crystal & space group & functional & electron drift mobility in the photodiode [cm²/Vs] & hole mobility in the photodiode [cm²/Vs] \\
\hline
Ag2MgGeTe4 & I-42m & AMSET (on r²SCAN's bands) & 1870.1 & 199.6 \\
Pb3WO6 & C2/c & AMSET (on r²SCAN's bands) & 7.3 & 2.6 \\